Mg2TcGa3 (R-3m); r²SCAN; atomic volume: 16.7 Å³ per atom
CaYRhAg (P4mm, no. 99); r²SCAN; atomic volume: 22.2 Å³ per atom